Computed values

rhombohedral Y2GeS (space group R-3m) by r2SCAN → rigidity modulus 48 GPa, elastic modulus (E) 118 GPa
tetragonal Mn2ZnCu3Ge2Se8 (space group P-4) by r2SCAN → magnetic moment per atom 0.56 μB per atom
Au2TiAl (space group Fm-3m), (331) surface by r2SCAN → specific surface energy 1.30 J/m²
tetragonal SnZn2Se4 (space group I-42m) by r2SCAN → theoretical band gap Eg 1.49 eV
tetragonal InCu2BSe4 (space group I-4) by a fit to the RPA's screening (on r2SCAN's bands) → screening parameter μ 1.25 Å⁻¹
orthorhombic Zn2BaO3 (space group Immm) by PBEsol → formation enthalpy -1.87 eV atom⁻¹
hexagonal InHf2B (space group P63/mmc) by r2SCAN → rigidity modulus 71 GPa, elastic modulus (E) 176 GPa
rhombohedral Zr5C3N2 (space group R-3m) by PBEsol → magnetic moment per atom 0.00 μB per atom
hexagonal Rh3Y (space group P63/mmc), (20-21) face by r2SCAN+rVV10 → specific surface energy 2.31 J/m²
tetragonal InCd2LiTe4 (space group I-42m) by HSE06+D3 → theoretical smallest direct band-gap energy Eg,dir 2.14 eV, theoretical band gap with SOC 1.83 eV, D_calc 5.54 g/cc, energy relative to competing phases -1 meV atom⁻¹
triclinic Ga7Ag8SbO16 (space group P1), (100) face by r2SCAN → specific surface energy 0.79 J/m²
orthorhombic Bi2Se2S (space group Pnma) by G₀W₀@r2SCAN (with r2SCAN's spin-orbit coupling added) → theoretical minimum direct band gap (G0W0+SOC) 1.05 eV, theoretical direct QP gap minus fundamental QP gap (G_0W_0, SOC included) 0.06 eV
hexagonal Sn2Nb (space group P6222) by r2SCAN → magnetic moment per atom 0.00 μB per atom
tetragonal InCu2Zr2 (space group P42/mnm), (211) face by r2SCAN → electron work function 3.91 eV
A15 Zr3Au (space group Pm-3n), (321) surface by r2SCAN → electron work function 3.46 eV
orthorhombic CuCo6Ti5 (space group Immm) by r2SCAN → rigidity modulus 87 GPa, elastic modulus (E) 221 GPa